First-principles data

hydroxylated In₂O₃ (bixbyite) (111), 3.4 bridging OH/nm^2, reaction O-H* + InEt2(hmds) → O-InEt2* + SiMe3(NHSiMe3) (first ligand exchange; hmds = bis(trimethylsilyl)amido), 1.78 nm² cell
functional: rev-vdW-DF2//r2SCAN+rVV10
remark: r2SCAN+rVV10 missed its lab check on barriers; the path ends above the lowest product, and the step's own rise may be far lower
overall reaction barrier, maximum energy rise from any state to a subsequent state, including product desorption: 1.48 eV

Si DB with three O nearest neighbours near the Si(001)/SiO₂ interface (model #3), 3.6 Å into the amorphous SiO2 from interface 2, total charge 0, reaction: Si-H + NH3 → Si-NH2 + H2
functional: HSE06
remark: one path at one site in one model; an end point may not be fully relaxed; not checked against measurements
E_TS − [E(neutral passivated site) + E(NH₃, gas)]: 1.62 eV

H:Si₀.₅Ge₀.₅(100)-2×1 with both atoms of every dimer singly H-terminated, band of the scissor of CH2 bonded to C and N (mixed with the antisymmetric deformation of CH3 bonded to C; 2 modes per cell) at the reacting site after the step Si-H* + Hf(NEtMe)4 → Si-Hf(NEtMe)3* + HNEtMe, 1.2 nm² cell
functional: r2SCAN+rVV10
remark: one random arrangement of the alloy; the product may have lower forms
harmonic vibrational frequency of the band's lowest mode: 1455 cm-1
highest harmonic normal-mode frequency within the band: 1467 cm-1

zirconium(IV) carbide (Fm-3m, no. 225), Ti hopping between interstitial positions
functional: optB86b-vdW on r2SCAN geometries
remark: not checked against measurements
barrier to long-range 3D migration: 1.62 eV
transition-state solution energy of Ti, highest saddle, vs. elemental bulk Ti: 7.77 eV

(001)Ge/SiO₂ structure, Ge atom (bonded to 1 P at 2.40 Å and 3 Ge at 2.45 to 2.48 Å; bonded to the added P; 2.0 Å into the Ge from the interface) at a Ge dangling bond (backed by two Ge and one O) with P in place of the Ge (charge 0; 0.6 Å into the Ge from the interface) in a stack
functional: r2SCAN ΔSCF on HSE06 geometries
remark: atoms' shifts narrowly missed their lab check; one small model of the interface
E_B(Ge 2p, with defect) − E_B(Ge 2p, same atom without defect): 0.09 eV

polar orthorhombic (Pca21) HfO2 with Er on 6.25% of the cation sites and compensating vacancies on 1.56% of the O sites, (111) film at +2% biaxial strain, one quasi-random Hf30Er2O63 cell, uniform polarization reversal with oxygen crossing the cation planes, through Pbcm
functional: r2SCAN+rVV10
remark: this method missed its lab check; real films switch at far lower fields
intrinsic E_c from the steepest slope of the path (forward): 20.2 MV/cm
intrinsic E_c from the steepest slope of the path (backward): 18.9 MV/cm

a-SiBCN (8 at.% H, Si₂₈B₂₄N₅₄C₈H₁₀ supercell), reaction Si-N + CH3OH → Si-OCH3 + H-N of one molecule with one Si-N bond, at one 1.75 Å bond picked as typical, with the attacked Si bonded to 4 N, and the leaving N to 3 Si at angles of 99° and 125° to the bond
functional: transition-state theory on r2SCAN+rVV10
remark: not checked against measurements; the glass is a bond-switching model; other bonds change too; this glass's gap and easiest reactions may be those of defects; the attacked bond doesn't fully break; no tunnelling or back reaction
log10 of the reaction rate constant k in s⁻¹ at 400 °C, starting from the molecular precursor state beside the bond: -18.3
log₁₀ k_eff (effective rate per bond in s⁻¹, equilibrium with 1 bar gas, 400 °C): -19.3
log10 of the reaction rate constant k in s⁻¹ at 900 °C, starting from the molecular precursor state beside the bond: -5.9
log₁₀ k_eff (effective rate per bond in s⁻¹, equilibrium with 1 bar gas, 900 °C): -9.5

polar Pca2₁ HfO₂ containing Sr on 6.25% of cation sites together with compensating O-site vacancies on 3.12% of O sites, clamped to the polar phase's (001) plane at 0% biaxial strain, in its own lowest orientation, one quasi-random Hf30Sr2O62 cell
functional: r2SCAN+rVV10
V per cation: 33.62 Å³
mean in-plane stress (tensile positive): 0.0 GPa

WSi2 (I4/mmm), Cd on Si's site
functional: r2SCAN
partial charge on cadmium from Bader analysis: 0.01 e
Cd site moment, m(Cd): 0 μ_B
relaxation volume: 8.3 Å³
shortest Cd-Si interatomic distance: 2.61 Å
shortest Cd-W interatomic distance: 2.69 Å

amorphous GaZnO_x (Ga/Zn = 1/5), Zn atom (bonded to 4 O; 4.00 Å from the defect) at an O vacancy holding two H (charge +2; as one H on metal and a hydroxyl; the missing O was bonded to 4 Zn; nearest metals Zn at 1.9 Å, Zn at 2.0 Å, Zn at 2.4 Å, Zn at 2.7 Å and Zn at 3.5 Å)
functional: r2SCAN
remark: such values missed their lab check; a learned potential made the glass
⁶⁷Zn quadrupole coupling C_Q (eQV_zz/h): -21.1 MHz
quadrupolar asymmetry: 0.72

clean GaAs(001)-c(4×4)β, reaction NH3(g) → NH2* + H* (dissociative adsorption) at the two atoms of one dimer (bare As and bare As), the dimer is the middle one of its block, 1.28 nm² cell
functional: r2SCAN+rVV10
remark: other bonds change too
new N-As bond length in the product: 1.86 Å
new H-As bond length in the product: 1.51 Å

the reaction Si2H6* → SiH3SiH2* + H* on Si-terminated Mo3Si(110) precovered with 7.4 Br per nm², 1.35 nm² cell
functional: RPBE//rev-vdW-DF2
remark: the layer rearranges into a higher form than its reference, and a lower one may exist
apparent activation barrier, referenced to the gas-phase reactant: 1.91 eV

amorphous HfO2 with 6.7 OH per nm², then modified (OH replaced by F: 3.3 per nm²), recoil ejection of F from the surface, kick along the outward normal to the F atom, which has 2 F-Hf bonds to the surface and lies 1.93 Å below the highest atom, 1.19 nm² cell at 0 K
functional: RPBE on r2SCAN geometries
remark: not checked against measurements; a learned potential made the glass
ΔE for removal of neutral F to infinity (all atoms frozen): 7.05 eV

reaction MoCl5(g) + 13 SiHCl3(g) → MoSi2(s) + 11 SiCl4(g) + 13/2 H2(g)
functional: rev-vdW-DF2
remark: this method missed its lab check, putting depositions too far uphill
E_elec(products) − E_elec(reactants): -4.42 eV
ΔG_rxn (200 °C, each gas at 1 bar): -5.31 eV
ΔG_rxn (300 °C, each gas at 1 bar): -5.44 eV
ΔG_rxn (400 °C, each gas at 1 bar): -5.58 eV

lattice diffusion of Ga in Ru
functional: RPBE
remark: the same calculation in r2SCAN missed its lab check
substitutional Ga energy relative to the most stable Ga site there: 0.00 eV
ΔE(Ga_Ru–V_Ru) vs. the lowest-energy Ga configuration there: 2.34 eV

α-cristobalite SiO₂(101) slab bearing 4.9 single silanols (≡Si-OH) per square nanometer of surface, gain peak (mostly the O-H stretch of OH bonded to Hf and Si) in the infrared difference spectrum (after less before, reacting groups only, field normal to the surface, 20 cm-1 line width) of the step Hf-O-H* + SiMe3(NMe2) → Hf-O-SiMe3* + HNMe2 (earlier: HfCl4 binds at O-H and loses Cl as HCl, then H2O replaces the grafted group's Cl with OH, releasing HCl (three times)), 1.6 nm² cell
functional: r2SCAN+rVV10
remark: not checked against measurements; the product may have lower forms
gain in integrated IR intensity per cell, taken as that of one line of matching height: 9.7 km/mol

monoclinic zirconium oxide (P2₁/c, no. 14), complex formed by C at the O position and Ga at the Zr position, in its lowest form at each charge
functional: DD-r2SCAN
remark: not checked against measurements
ε(2+/+) − E_v: 3.61 eV
∂(ε(+2/+1) − E_VBM)/∂P: -8 meV/GPa
pressure coefficient of the energy separation from the (+2/+1) level up to the CBM: 10 meV/GPa

a shorted capacitor of polar (Pca21) Hf0.5Zr0.5O2 (111) between Ir(111) electrodes, 6 cation planes thick, ordered alloy, fcc Ir strained to fit the film, abrupt single-domain model, polarization counted from cubic fluorite, with 1/2 O removed for each outermost cation at its top interface, polarized toward the top interface, planes counted from the interface that the polarization points away from
functional: r2SCAN+rVV10
remark: not checked against measurements
local cation–anion polar displacement normal to the interface at cation plane 1: 0.12 Å
local cation–anion polar displacement normal to the interface at cation plane 2: 0.17 Å
local cation–anion polar displacement normal to the interface at cation plane 3: 0.16 Å
local cation–anion polar displacement normal to the interface at cation plane 4: 0.16 Å
local cation–anion polar displacement normal to the interface at cation plane 5: 0.17 Å

4H-SiC (P63mc), C on Si's site next to Ti on Si's site, 4H polytype, charge -1, C1 symmetry, local vibrational mode: the 3rd highest of 5, in a phonon gap
functional: r2SCAN
remark: its lab check passed, but had no case like this; less sure, as it changed much in a smaller cell
harmonic frequency: 693 cm-1

α-AlF₃ (01-12) surface with one additional AlF₃ unit on it, reaction Al(OH)2* + F* + H2O(g) → Al(OH)3* + HF(g) at the added Al atom (originally bonded to 5 F), 1.92 nm² cell
functional: rev-vdW-DF2//r2SCAN+rVV10
remark: not checked against measurements; a state is an ion pair, not a neutral adsorbed molecule
reaction energy of ligand uptake: 0.01 eV

ordered Hf₀.₅Zr₀.₅O₂ (Pc, no. 7), complex formed by Ga at the Hf position and a missing O atom, polar orthorhombic phase, Hf and Zr in alternate (001) planes, charge -3, on the O site with 2 Hf at 2.04 to 2.14 Å and 1 Zr at 2.17 Å, atom: O with 1 Ga at 2.05 Å and 2 Zr at 2.05 to 2.06 Å, 2.1 Å from the defect
functional: PBEsol ΔSCF on r2SCAN geometries
remark: such values missed their lab check
oxygen 1s core-electron binding energy minus its value at the same site in the defect-free lattice: -0.68 eV
O 1s core-level binding energy shift relative to the average over O sites in the perfect crystal: -0.90 eV

N on O's site near the interface of amorphous HfO2 on amorphous In3GaZn2O8, 0.5 Å into the amorphous In3GaZn2O8 from interface 1, at a site bonded to 1 Ga + 1 Hf + 1 Zn, Fermi level at the VBM of amorphous In3GaZn2O8, against N2 molecules and O2 molecules
functional: HSE06
remark: one site in one model; includes a wider rearrangement of the stack; not converged with the cell's size; its depth differs with its charge; not checked against measurements
ΔE_f, charge state +4: -0.98 eV

wurtzite Al₀.₆₇Sc₀.₃₃N(0001) capacitor with short-circuited Mo(110) electrodes, 8 cation planes thick, ordered alloy with zigzag chains of the rarer cation, bcc Mo strained to fit the film, abrupt single-domain model, with Ru in place of the metal of the electrode's first plane at its top interface, polarized toward the top interface
functional: RPBE on r2SCAN+rVV10 geometries
remark: not checked against measurements; an electrode reconstructed
ΔSBH_n (top interface, relative to unmodified): -0.10 eV

P42/nmc tetragonal Hf₀.₅Zr₀.₅O₂, Sc on 12.5% of cation sites, compensating O vacancies on 3.12% of O sites, clamped to the polar phase's (001) plane at 0% biaxial strain, in its own lowest orientation, one quasi-random Hf14Zr14Sc4O62 cell
functional: LDA
remark: the same calculation in r2SCAN+rVV10 missed its lab check
energy difference from the polar Pca2_1 film, E − E_film(Pca2_1): -1.4 meV per formula unit